DFT results

| crystal | space group | system | functional | result |
|---|---|---|---|---|
| Hf2 N4 Th1 Zr1 | R-3m, No. 166 | - | r²SCAN | crystal density 11.82 g/cc; energy above the lowest-energy combination of other phases 35 meV atom⁻¹; energy of cohesion 7.30 eV atom⁻¹; DOS at E_F 0.27 per eV per atom |
| tetragonal Mo5Si3 | - | (110) surface plane | r²SCAN | surface energy 2.47 J m-2 |